According to PBEsol+U, a (11-20) slab of LiCrSe2 (space group R-3m) (14.6-Å-thick slab) has a net magnetic moment of 0.8 μB/atom.
According to r2SCAN, the neutral Si vacancy (site 2 of 4) in NbW3Si8 (space group P4/mmm) (48 atoms per supercell) has a mean outward shift of the defect site's first shell of neighbours of -0.026 Å and a largest shift of a host atom of 0.148 Å.
According to HISS, ScCo2Ga3 (space group Cmcm) has a volume of 14 Å³/atom.
According to PBEsol, Fe4Pt2Ni (space group I4mm) has a net magnetic moment of 1.6 μB/atom.
At the rVV10 level, a two-dimensional (2D) nanosheet of TaFeTe2 (space group P3m1) (layer number N = 1) shows a work function of 4.5 eV.
At the AM05 level, Cs2Ge3Te5 (space group C2/m) (remark: doubtful: it includes the strain energy of another functional's geometry) shows a formation energy of -0.5 eV/atom.
At the optB88-vdW level, a (001) slab of Sr3Au2Sn2 (space group C2/m) (15.1-Å-thick slab) shows a calculated band gap of 0.0 eV.
At the PBEsol+DMFT level, Pd4Ni5 (space group I4/mmm) shows a largest lasting moment of a d shell in the paramagnet of 0.561 μB, a largest instantaneous moment of a d shell of 1.056 μB and a mass enhancement of the quasiparticles of 2.695.
According to PBEsol, SrMg2P2O8 (space group P-3) has a mean electron effective mass of 0.50 m_e.
According to r2SCAN, Nb-site Sb in Ta6Nb2CN3 (space group P2/m) (1 of 4 replaced) has a substitution energy of 4.1 eV.
At the BLYP level, a (001) slab of Pd3AuCu (space group C2/c) (8.9-Å-thick slab) shows a density of states within about 0.2 eV of the Fermi level of 1.155 states/eV per atom.
According to PET-OMat-S (machine-learned potential), Se-site Sb (site 4 of 5) in Mo3VS3Se5 (space group P3m1) (1 of 15 replaced) (remark: doubtful: it includes the strain energy of another functional's geometry) has a substitution energy of 1.5 eV.